First-principles data

HISS run on nickel gallium germanide (Ni4Ga3Ge) in R3, neutral N_i, 32-atom cell finished: density of states N(E) averaged over approximately EF ± 0.4 eV = 0.208 states/eV per atom
PBEsol+SOC run on CaMg8Y3 in P3m1, Ti substituting for Y (next to 3 Ca, 12 Mg and 1 Y), 1 in 9 (remark: doubtful: the run may have ended in a false, metastable or unconverged electronic or spin state) finished: density of states N(E) averaged over approximately EF ± 0.4 eV = 1.086 states/eV per atom, total spin magnetic moment of the cell = 0.011 μB, largest on-site spin moment = 0.032 μB
r2SCAN+rVV10 run on Ga4AlP3Sb2 in Cm, Pb_Ga (site 2 of 4), 1 in 12 finished: ΔE_sub = 1.92 eV
hybrid DFT (HSE06) run on BaPdGeSi2 in I4mm finished: density of states N(E) averaged over approximately EF ± 0.4 eV = 0.292 states/eV per atom
DFT-PBEsol run on K2Mg2CuAgSe4 in P-1 finished: θD^el = 139.7 K
optB88-vdW run on W8Mo intermetallic in I4/mmm, neutral N_i, 27-atom cell finished: density of states N(E) averaged over approximately EF ± 0.4 eV = 0.587 states/eV per atom
PET-OMAD-S (machine-learned potential) run on Cu2In2SiGeSe8 in C2 finished: Hill shear modulus = 18.56 GPa, E_VRH = 47.41 GPa, maximum zone-centre vibrational frequency of the computational cell = 414.4 cm-1, excess enthalpy over a mechanical mixture of I-4 CuInSiSe4 and I-4 CuInGeSe4 = 0.486 meV per atom, Poisson's ratio (Voigt–Reuss–Hill average) = 0.277, polycrystalline P-wave velocity = 3.389 km s⁻¹
HISS run on LaCo2 intermetallic in P6/mmm, (11-20) surface, 5.8 Å film (remark: doubtful) finished: work function Φ = 2.82 eV